| formula | system | functional | remark | energetically favoured charge state with EF at the top of the GaN valence band [e] | thermodynamically stable charge state at EF = E_CBM in GaN [e] |
|---|---|---|---|---|---|
| SH-treated Ga dangling bond (N3 back-bonded) near the SiO₂/GaN interface on the polar faces | 0.6 Å into the GaN from interface 1, the Ga face, (0001), of GaN against SiO2 | r2SCAN | one site in one model; shallow levels aren't counted; a lower structure may be missing; the passivant also bonds to other atoms; a nearby site is lower; a lower state of another sort isn't counted; its depth differs with its charge | 2 | 0.00 |